1. half-Heusler NbIrGe: GGA-PBEsol minimum optical phonon frequency ω_min at the Γ point (imaginary modes negative) 200.0 1/cm, birefringence Δn (ne − no) 0.000
2. Ca2HfZrO6 in C2/m: MACE-MPA-0 (machine-learned potential) Voigt–Reuss–Hill shear modulus 61.63 GPa, Hill Young's modulus EH 160.2 GPa, ω_max(Γ) of the simulation cell 714.4 1/cm, mixing energy relative to CaZrO3 and CaHfO3 in the Cmcm structure 1.136 meV per atom, Poisson's ratio (Voigt–Reuss–Hill average) 0.300, polycrystalline longitudinal elastic wave velocity vl 6.131 km/s
3. NaAlS2 in C2/c: SCAN (remark: doubtful: it includes the strain energy of another functional's geometry) formation energy per atom -1.43 eV atom⁻¹
4. CoAuCu in P3m1: DFT-LDA magnetization M 0.54 Bohr magnetons per atom
5. beta′-molybdenum(VI) oxide, +2.25% shear strain between [010] and [001]: GGA-PBEsol minimum optical phonon frequency ω_min at the Γ point (imaginary modes negative) 17.51 1/cm, ⟨ε∞⟩ 6.184, directionally averaged long-wavelength refractive index 2.487 [experimental value: unstrained MoO3 (Pnma): electronic permittivity = 5 (300 K, average over directions), refractive index = 2.3]
6. NaAlAsH in P6_3mc, at 6 GPa: rSCAN cell volume per atom 16.3 Å³/atom
7. Ru5Ni in P-6m2, +3.6% uniaxial strain along [1-100], other dimensions held: r²SCAN mean nearest-neighbour (NN) spacing 2.603 Å, shortest Ru–neighbor distance in the first coordination shell 2.577 Å, maximum first-shell Ru–neighbour separation r_max 2.761 Å
8. Sr3Ca3CoCu2Al3 in Cm: r²SCAN+rVV10 mean density of states in a window of roughly ±0.4 eV centred on EF 0.844 states/eV per atom
9. RbCdSb in P63/mmc: MACE-MPA-0+D3(BJ) (machine-learned potential) minimum optical phonon frequency ω_min at the Γ point (imaginary modes negative) 34.08 1/cm
10. MgBi2O6 in C2/m: HISS+SOC (remark: without LO-TO splitting) highest phonon wavenumber at q = 0 (without LO–TO splitting) 749 1/cm
11. In5GaAs2Sb4 in C2, +3% biaxial strain in the (001) plane: HISS cell volume per atom 32.1 Å³/atom
12. SrMgPdGe2 in F222: r²SCAN cell volume per atom 20.8 Å³/atom
13. Zr3N2 in R-3m, at 4.5 GPa: HSE (remark: doubtful: the average over energy may be far from the value at the Fermi level itself, and can even change the other way) mean density of states in a window of roughly ±0.2 eV centred on EF 0.294 states/eV per atom
14. Ba2Zn2Al in Immm: HSE θD from elastic constants 191.6 K
15. ordered Sr0.75Ca0.25O in Cmmm: r²SCAN static k value 18.2
16. ordered Sb2Se0.5Te2.5 in C2/m: HLE17 hole eff. mass (directional harmonic avg.) 0.139 mₑ
17. TiCuGe in P4/nmm, on the lattice of ZrCuGe: HSE mean density of states in a window of roughly ±0.2 eV centred on EF 0.427 states/eV per atom
18. Zr2Ge in P4/nmm: HSE mean density of states in a window of roughly ±0.4 eV centred on EF 0.574 states/eV per atom
19. Ta7Mo in Cmmm, -2.4% biaxial strain in the (010) plane: GGA-PBEsol cell volume per atom 17.0 Å³/atom
20. ordered Sn0.375Si0.125Ge0.5 in Pm: GGA-PBEsol cell volume per atom 26.6 Å³/atom
21. Ba2WO5 in Pnma, +1.2% uniaxial strain along [100]: r²SCAN cell volume per atom 15.4 Å³/atom
22. Ti3Mo2 in I4/mmm: HSE (remark: without LO-TO splitting) highest phonon wavenumber at q = 0 (without LO–TO splitting) 303 1/cm
23. Ca3SeC3 in P-6m2, -2.25% uniaxial strain along [0001]: HSE (remark: without LO-TO splitting) highest phonon wavenumber at q = 0 (without LO–TO splitting) 1774 1/cm
24. Sr2MnO4 in I4/mmm: PBEsol+DMFT (remark: not the ground state) max. long-lived d moment (PM state) 2.936 μ_B, instantaneous d-shell moment (maximum over sites) 3.142 μ_B